Computed values

crystal & symmetry & case & theory & remark & result \\
\hline
hydrogenated amorphous silicon carbonitride (SiCN:H) with 21% H (modelled as Si46N32C26H28) & - & one Xe atom, at one cell's bottleneck, centred 2.21 Å from the nearest atom of the undisturbed glass, closest contact Xe to H 2.54 Å & rev-vdW-DF2 on r2SCAN+rVV10 geometries & not checked against measurements; the glass is a bond-switching model; bonds of the glass change; the gas only turns or shifts at the saddle; counted from a lower form of the glass & bottleneck energy of the easiest diffusion path through the glass, relative to the most stable site 4.71 eV \\
amorphous HfO$_{2}$ with 6.7 OH/nm² & - & reaction O-H* + Ru(tmm)(CO)3 → O-Ru(CO)3(tmm·H)* (Ru(tmm)(CO)3 = tricarbonyl(trimethylenemethane)ruthenium) at a full inhibitor layer of acetic acid (bound by AcOH + OH* → C2H3O2* + H2O; 6.7 per nm²), less one molecule per cell,, 1.19 nm² cell & ωB97M-V//r2SCAN+rVV10 & not checked against measurements; a surface atom is drawn up, over an unknown barrier; one patch of a glass that a learned potential made & ΔE, separated reactants → adsorbed products 0.44 eV \\
amorphous Si$_{3}$N$_{4}$, surface groups: 4.3 NH$_{2}$/nm² + 4.3 NH/nm² & - & reaction N-H* + Hf(MeCp)2Me(OMe) → N-Hf(MeCp)2Me* + MeOH (Hf(MeCp)2Me(OMe) = methoxo(methyl)bis(methylcyclopentadienyl)hafnium) at a full inhibitor layer of acetylacetone (enol) (bound by Hacac + NH2* → C5H7O2* + NH3; 3.4 per nm²), 1.16 nm² cell, gas at 10 Pa & transition-state theory on rev-vdW-DF2//r2SCAN+rVV10 & not checked against measurements; from a constrained structure, not a true saddle; its edge-sharing tetrahedra may be unusually reactive; one patch of a glass that a learned potential made; the slab has a lower form; with estimated vibrations & log10 of the forward rate constant from the adsorbed state (s⁻¹) at 250 °C -72.8 \\
dissociation of GaO(OH)⁺ into GaO and OH⁺ in the gas phase & - & - & ωB97M-V//ωB97X-D3(BJ) & not checked against measurements & ΔE$_{diss}$(0 K) 6.78 eV \\
polar Pca2₁ ZrO$_{2}$ containing Y on 18.8% of cation sites together with compensating O-site vacancies on 4.69% of O sites & - & stress-free, one quasi-random Zr26Y6O61 cell, single domain, axis 1 the long one and 3 along the polarization as counted from fluorite & PBEsol & not checked against measurements; the polar phase is strongly distorted; a more distorted form of the stress-free polar phase is lower & e$_{33}$ 0.03 C/m²; e$_{31}$ 1.07 C/m²; e$_{32}$ -0.08 C/m²; e$_{15}$ 0.25 C/m²; e$_{24}$ 0.87 C/m² \\
In-Ga-Zn oxide (amorphous, 4:2:3 metal atomic ratio) & - & In atom (bonded to 5 O; to 6 O without the defect; 3.65 Å from the defect) at interstitial H (charge +1; as a hydroxyl; nearest metals Zn at 2.2 Å, Zn at 2.6 Å, In at 2.6 Å, In at 2.7 Å and In at 2.8 Å) & r2SCAN & such values missed their lab check, which had only other elements; a learned potential made the glass; the sign means little, as η is near 1 & ¹¹⁵In nuclear quadrupole coupling constant (C_Q) -237 MHz; quadrupolar asymmetry 0.98 \\
α-Al$_{2}$O$_{3}$ & R-3c & Br$_{O}$, net spin 0 μB at charge +1 and 1 μB at charge 0 & HISS & one charge is never the lowest (negative U); one vibration describes it poorly; such values missed their lab check & S$_{HR}$ in charge state +1, from the geometry of charge state 0 78; 1D effective phonon energy ħΩ, charge +1, +1/0 CCD 39 meV; 1D effective phonon energy ħΩ, charge 0, +1/0 CCD 36 meV; emission FWHM at 0 K for hole capture in charge state 0 0.69 eV \\
polar orthorhombic (Pca21) ZrO$_{2}$ with Gd on 3.12% of the cation sites and Ta on 3.12% of the cation sites & - & stress-free, one quasi-random Zr30GdTaO64 cell, uniform polarization reversal with the polar and spacer layers swapping roles & r2SCAN+rVV10 & not checked against measurements & reaction energy of polarization switching, E$_{final}$ − E$_{initial}$, without dopant rearrangement 0.0 meV per formula unit; half of the polarisation reversal 2P_s along the c-axis 53.4 μC/cm² \\
BH$_{3}$/Co(0001) adsorption system & - & - & rev-vdW-DF2 & this method missed its lab check on binding energies & Gibbs free energy change on adsorption (harmonic) at 200 °C and 10 Pa -1.15 eV; Gibbs free energy change on adsorption (harmonic) at 300 °C and 10 Pa -0.91 eV; Gibbs free energy change on adsorption (harmonic) at 400 °C and 10 Pa -0.66 eV \\
bare Cu(111) slab & - & reaction HfCpCl3 → HfCl3* + C5H5* (HfCpCl3 = trichloro(cyclopentadienyl)hafnium) at a full inhibitor layer of acetylacetone (enol) (bound by Hacac → C5H7O2* + ½ H2; 2.7 per nm²), 1.48 nm² cell & optB88-vdW//r2SCAN+rVV10 & not checked against measurements; from a constrained structure, not a true saddle; the inhibitors move aside, over an unknown barrier & ΔE‡ relative to the separated reactants 0.16 eV; E$_{TS}$ − E$_{IS}$, with the adsorbed state as initial state (IS) 0.97 eV; shift of the transition-state energy by the inhibitor, inhibited less uninhibited surface, each at its best site -0.02 eV \\
B-Nb$_{2}$O$_{5}$ & - & Zn$_{i}$ & r2SCAN & - & d$_{NN}$(Zn–O) at q = +2 1.92 Å \\
amorphous In-Ga-Zn oxide (In:Ga:Zn = 2:2:1) & - & O atom (bonded to 2 In and 2 Zn; 3.12 Å from the defect) at interstitial H (charge +1; as a hydroxyl; nearest metals Zn at 2.3 Å, In at 2.5 Å, Zn at 2.6 Å, In at 2.6 Å and In at 2.8 Å) & r2SCAN & not checked against measurements; a learned potential made the glass; without the cell's charged background, about 0.2 eV higher per unit of positive charge; with the core hole its sign may differ & O 1s XPS binding energy shift (initial-state approximation) referenced to the mean of all O sites in the defect-free film 0.05 eV; initial-state oxygen 1s core-electron binding energy minus that of the same atom without the defect 0.06 eV \\
oxygen–tantalum neutral-atom pair in isolation & - & lowest electronic state found & scalar-relativistic r2SCAN & - & gap from the lowest to the next electron configuration found with the atoms 0.5 Å apart 0.39 eV; gap from the lowest to the next electron configuration found with the atoms 0.6 Å apart 0.70 eV; gap from the lowest to the next electron configuration found with the atoms 0.7 Å apart 0.84 eV; gap from the lowest to the next electron configuration found with the atoms 0.8 Å apart 0.54 eV; gap from the lowest to the next electron configuration found with the atoms 0.9 Å apart 0.81 eV; gap from the lowest to the next electron configuration found with the atoms 1 Å apart 0.76 eV \\
NiYB$_{4}$ & I4/mmm & r2SCAN structure & HSE06 + Boltzmann transport with a constant relaxation time & the same calculation in r2SCAN missed its lab check on Hall coefficients for a constant mean free path; a component's sign depends on the scattering that is assumed & ordinary low-field Hall coefficient R$_{H}$ for B ∥ a at 295 K (negative for electrons) 1.55 ×10⁻¹⁰ m³/C; R$_{H}$ (ordinary, B → 0, B ∥ c, T = 295 K, negative if electron-like) -14.2 ×10⁻¹⁰ m³/C; ordinary Hall coefficient R$_{0}$ in the weak-field limit at 295 K, averaged over directions (negative for electron-like carriers) -3.69 ×10⁻¹⁰ m³/C \\
gas-phase dissociation Zn(iBu) → Zn + iBu & - & - & ωB97M-V//ωB97X-D3(BJ) & not checked against measurements & bond dissociation energy D_0 0.51 eV \\
In-Ga-Zn oxide (amorphous, 1:3:2 metal atomic ratio) & - & In atom (bonded to 5 O and 1 H; to 5 O without the defect; 1.79 Å from the defect) at an O vacancy holding two H (charge 0; as two H on metals; the missing O was bonded to 2 In, 1 Ga and 1 Zn; nearest metals In at 1.6 Å, Ga at 1.8 Å, Zn at 2.7 Å, In at 3.3 Å and Ga at 3.8 Å) & HSE06 on r2SCAN geometries & such values missed their lab check, which had only other elements; a learned potential made the glass; the structure isn't a minimum in HSE06; includes a lasting rearrangement of the glass & ¹¹⁵In nuclear quadrupole coupling constant (C_Q) 213 MHz \\
thermal ALD of Mo on Mo(110) from MoO2Cl2, then Al(CH3)3 & - & doses: 10 Pa for 2 s then 100 Pa for 10 s, with 5 s purges & a mean-field microkinetic model on rev-vdW-DF2 (worse than guessing on published processes) & this model missed its lab check; saturation is unsure, as dense layers rebuild the surface; no growth of Mo, with solid C favoured; that may be false, as this functional puts deposition too far uphill & net Mo loading per cycle at T = 100 °C 0.00 atoms/nm²; net Mo loading per cycle at T = 300 °C 0.00 atoms/nm² \\
3-layer stack of H-MoTe2 in AbA BcB AbA stacking & - & sites lettered from the bottom, anions in capitals, in an applied vertical field D/ε0, positive upward, atoms held fixed, steps are vacuum above minus below, without the applied field's own drop & HSE06 on r2SCAN+rVV10 geometries & not checked against measurements & Δφ (D/ε$_{0}$ = -2 V/nm) -3747.2 mV; Δφ (D/ε$_{0}$ = 0 V/nm) 0.0 mV; Δφ (D/ε$_{0}$ = 2 V/nm) 3747.2 mV \\
H interstitial in 3:2:1 (In:Ga:Zn) amorphous In-Ga-Zn oxide & - & 174-atom sample no. 1, Fermi level at the conduction band minimum, against ½H2 & HSE06 (relaxed in HSE06) & a learned potential made the glass; the activation energy is too high, to judge by measurements & ΔE$_{f}$(min) + ΔE$_{m}$(long-range) for charge state +1 0.19 eV \\
tetragonal (P42/nmc) Hf0.5Zr0.5O2 with Pb on 9.38% of the cation sites and compensating vacancies on 4.69% of the O sites & - & stress-free, one quasi-random Zr15Hf14Pb3O61 cell & HSE06 on r2SCAN+rVV10 geometries & the same calculation in r2SCAN+rVV10 missed its lab check; the tetragonal cell is distorted, and is tetragonal only on average & relative energy with respect to the ferroelectric Pca2_1 phase -20.7 meV per formula unit \\
m-ZrO$_{2}$ & - & Si$_{Zr}$, charge +1, spin 1/2, about C1 symmetry, nucleus: O with 1 Si at 1.62 Å and 2 Zr at 2.17 to 2.19 Å, 2.73 Å from the atom with the most spin & r2SCAN on HSE06 geometries & - & ¹⁷O NQCC -2.55 MHz; spin density integrated over the atom's Voronoi cell 0.018 electrons \\
fluorinated β-Ga$_{2}$O$_{3}$(010) with 11.6×10¹⁴ F/cm² & - & reaction Ga* + F* + H2(g) → GaH* + HF(g) at a top Ga atom (originally bonded to 3 F and 2 O), 1.37 nm² cell & RPBE//r2SCAN+rVV10 & not checked against measurements; a state may be metastable; the surface is metastable, as it has a lower form & reaction energy of ligand uptake 0.16 eV \\
the reaction Co(CO)3(NO)(g) + 6 SiH2Cl2(g) → CoSi2(s) + 4 SiHCl3(g) + 3 CO(g) + 4 H2(g) + NO(g) & - & - & optB88-vdW//rev-vdW-DF2 & this method missed its lab check, putting depositions too far uphill & ΔE$_{elec}$ of reaction 2.18 eV; Gibbs reaction energy at 200 °C, all gases at 1 bar each -0.83 eV; Gibbs reaction energy at 300 °C, all gases at 1 bar each -1.38 eV; Gibbs reaction energy at 400 °C, all gases at 1 bar each -1.93 eV \\
Ru(0001) (clean surface) & - & surface Ru atom (bonded to H and 9 Ru; level with the adsorbate-free surface's top heavy atom; one of 3 alike) beside the adsorbed product of the step aniline → NHPh* + H* (aniline dissociates at a bond to H), coverage 0.99 per nm² & r2SCAN ΔSCF on r2SCAN+rVV10 geometries & its lab check passed, but had no case like this; the product may have lower forms & BE(Ru 3d5/2) relative to the Fermi edge with single-line experimental calibration 279.68 eV; ΔBE(Ru 3d5/2) vs. the substrate peak -0.31 eV; initial-state component of the Ru 3d5/2 binding energy shift with respect to the substrate line -0.24 eV; final-state term of ΔE$_{B}$(Ru 3d5/2) relative to the substrate peak -0.07 eV \\
tetragonal (P42/nmc) ZrO2 with Sc on 6.25% of the cation sites and Ta on 6.25% of the cation sites & - & stress-free, one quasi-random Zr28Sc2Ta2O64 cell & LDA & not checked against measurements & shortest edge length of the pseudo-cubic unit cell 5.020 Å; second-longest pseudocubic lattice parameter 5.025 Å; length of the longest pseudocubic cell edge 5.110 Å \\
bare TiN(100) & - & Si atom (bonded to 3 H and Si, and to N of the surface) of intact adsorbed Si2H6, coverage 0.86 per nm² & RPBE ΔSCF on r2SCAN+rVV10 geometries & its lab check passed, but had no case like this & BE(Si 2p3/2) relative to the Fermi edge with single-line experimental calibration 101.32 eV \\
reactant complex of the gas-phase reaction Hf(CH3O)3Cp + SiH3NHSiH3 → Hf(N(SiH3)2)(CH3O)2Cp + CH3OH & - & singlet; second reactant: a molecular model of an imide bridge; surface modeled: silicon nitride & PW6B95-D3(BJ)//ωB97X-D3(BJ) & not checked against measurements & ΔH(298 K) relative to separated reactants -38.8 kJ/mol \\
gas-phase dissociative ionization e⁻ + Hf(EtCp) → Hf⁺ + EtCp + 2 e⁻ & - & - & r2SCAN-D4//ωB97X-D3(BJ) & not checked against measurements; an atom's spin-orbit lowering may be too small & 0 K thermochemical limit for the reaction 10.75 eV \\
VSi2 & P6222 & free-standing 0.42 nm thick (0001) film, 2 atomic layers, 300 K, current along [10-10] & r2SCAN & not checked against measurements; magnetic here, unlike the bulk, perhaps spuriously & Sharvin conductance per unit width 1.04 G₀/nm; ballistic Landauer conductance per cross-sectional area G/A 0.191 ×10¹⁵ S/m²; ballistic conductance per area normalized to the bulk value 0.475; ratio of electrical conductivity to that of the bulk for a common constant relaxation time 0.843; max(G$_{up}$, G$_{down}$)/G$_{total}$ in the ballistic limit 50 % \\
α-cristobalite SiO$_{2}$(101) surface with a single-silanol density of 4.9 nm⁻² & - & reaction O-Hf(C5H5)(NMe2)2* → O-HfH(C5H5)(NMe2)* + MeN=CH2 (β-hydride elimination; following O-H* + HfCp(NMe2)3 → O-Hf(C5H5)(NMe2)2* + HNMe2; the grafted Hf is bonded to one O of the surface), 1.63 nm² cell & ωB97M-V//r2SCAN+rVV10 & not checked against measurements & energy of reaction to the separated products 2.29 eV; ΔE$_{rxn}$ (separated products, best site found) 2.26 eV; reaction energy with products still adsorbed 1.64 eV; energy cost of desorbing the gaseous product from the surface 0.65 eV \\
gaseous ScCl2(SMe)⁺ & - & doublet, cation of: dichloro(methanethiolato)scandium & ωB97X-D3(BJ) & - & distance from central Sc to ligand Cl 2.215 Å; Sc–S separation 2.574 Å; bond angle ∠(Cl–Sc–Cl) 120 °; minimum Cl-Sc-S angle 100 °; largest chlorine–scandium–sulfur bond angle 101 ° \\
polar Pca2₁ ZrO$_{2}$ containing Y on 6.25% of cation sites together with compensating O-site vacancies on 1.56% of O sites & - & (111) film at +2% biaxial strain, one quasi-random Zr30Y2O63 cell & r2SCAN+rVV10 & not checked against measurements & lattice constant a 5.319 Å; unit-cell dimension along the b axis 5.119 Å; c-axis lattice parameter 5.144 Å \\